DFT results

- Ti3Li3Cl14 (P1, #1): r²SCAN+rVV10 density 2.31 g/cm3, E_compound − E_competing phases 29 meV atom⁻¹, E_coh per atom 3.85 eV atom⁻¹